DFT results

compound; space group; system; theory; remark; result
Ta2VO6; P-31m; -; r²SCAN; doubtful; directional harmonic mean hole mass ⟨1/mh*⟩⁻¹ 3.087 m_e
SrTe₃; #113; -; LDA; -; directional harmonic mean hole mass ⟨1/mh*⟩⁻¹ 0.681 m_e
In₂La₂TlRb₃O₈; #12; -; GGA-PBEsol; -; directional harmonic mean hole mass ⟨1/mh*⟩⁻¹ 0.875 m_e
Mg2Cd2SeTe3; Amm2; -; r²SCAN; -; "directional harmonic mean hole mass ⟨1/mh*⟩⁻¹ 0.357 m_e; GH 14.48 GPa; Young's modulus (Voigt–Reuss–Hill average) 38.89 GPa; mixing energy relative to Cd₄SeTe₃ and Mg₄SeTe₃ in the Amm2 structure 2.250 meV/atom; ν (Hill average) 0.343; vL (polycrystal) 3.598 km s⁻¹"
CuP₂BiSe₆; #148; ultrathin sheet, 1 layer; rev-vdW-DF2; -; directional harmonic mean hole mass ⟨1/mh*⟩⁻¹ 0.912 m_e
Cs₃H₂F; #139; -; TM; -; directional harmonic mean hole mass ⟨1/mh*⟩⁻¹ 0.966 m_e
Na4AgI5; R-3m; -; GGA-PBEsol; -; "directional harmonic mean hole mass ⟨1/mh*⟩⁻¹ 0.964 m_e; GH 9.38 GPa; Young's modulus (Voigt–Reuss–Hill average) 24.44 GPa; C11 32.44 GPa; C12 15.37 GPa"
ordered GaSe₀.₇₅S₀.₂₅; #26; -; LDA; -; directional harmonic mean hole mass ⟨1/mh*⟩⁻¹ 0.297 m_e
Ga₆NP₄As; #146; -; r²SCAN; -; directional harmonic mean hole mass ⟨1/mh*⟩⁻¹ 0.381 m_e
CuScCaSe₃; #11; -; r2SCAN+D3(BJ); -; directional harmonic mean hole mass ⟨1/mh*⟩⁻¹ 0.677 m_e
ZrSn2PtSe8; C2; sheet, 1 layer; r²SCAN; -; directional harmonic mean hole mass ⟨1/mh*⟩⁻¹ 0.387 m_e
AuAgCs₂Br₂Cl₄; #69; -; GGA-PBEsol; -; "directional harmonic mean hole mass ⟨1/mh*⟩⁻¹ 0.250 m_e; mixing energy relative to Cs₂AgAuCl₆ and Cs₂AgAuBr₆ in the I4/mmm structure 0.707 meV/atom"